compound	space group	case	theory	remark	result	experimental value
monoclinic Ti2La2SiO9	C2/m, No. 12	-	PBEsol0	-	calculated maximum gap around the Fermi energy 4.921 eV; calculated E_gap (HOMO-LUMO) 4.921 eV	-
rhombohedral ZnMgO2	R-3m, No. 166	neutral Mg monovacancy (V(Mg)), supercell size: 28 atoms	PBE	-	calculated maximum gap around the Fermi energy 2.521 eV; calculated E_gap (HOMO-LUMO) 0.000 eV	Mg0.5Zn0.5O (alloy): band gap 4.5 eV (film)
rhombohedral TaAsBr	R3m, No. 160	2D slab, thickness of 3 layers	LDA	doubtful	vacuum work function 4.13 eV	-
monoclinic Ag6AsPS8	Pm, No. 6	-	r2SCAN	-	calculated band gap 0.92 eV	-
B2 RhFe	-	(110) face, film 10.6 angstroms in thickness	PBE	-	spin polarization near the Fermi level -67.32 %; highest spin magnetic moment among all atomic sites 3.272 μB	-
tetragonal TaC	I4/mmm, No. 139	substitutional N on the C site (N(C)), (001)-oriented, in-plane biaxial strain of -1.6%, 1 of 16 sites doped	PBE	-	ΔE_sub -0.81 eV	-
rhombohedral Cu3InO2	R-3m, No. 166	(0001) face, film 6.5 angstroms in thickness	LDA	-	calculated lowest direct bandgap 0.960 eV	-
trigonal CdMgSSe	P3m1, No. 156	(11-20) face, film 12.5 angstroms in thickness	PBE+D3(BJ)	-	surface formation energy 0.60 J/m²	-
D03 CoFe3	-	-	PBE	-	D_calc 8.165 g cm⁻³; average nearest-neighbor distance ⟨d_NN⟩ 2.464 Å; a-axis length 5.690 Å; mean Fe–neighbor distance (8 nearest neighbors) 2.464 Å; mean Co–neighbor distance (8 nearest neighbors) 2.464 Å	-
monoclinic Al4CdO7	C2/c, No. 15	substitutional Hg on the Al site (Hg(Al)) (site 2 of 2), dopant: Hg, 6.25%	r2SCAN	-	calculated maximum gap around the Fermi energy 2.707 eV; calculated E_gap (HOMO-LUMO) 0.546 eV	-
SiC	P63/mmc	(10-10) surface, 7.4 Å film	LDA	-	vacuum work function 6.15 eV	SiC (phase not stated): work function 3.5 eV (effective Richardson value, thermionic emission)
Ge3Si3N8	P-6	S substituting for N (next to 3 Ge), 1 in 16	PBEsol	doubtful	ΔE_sub 3.55 eV	-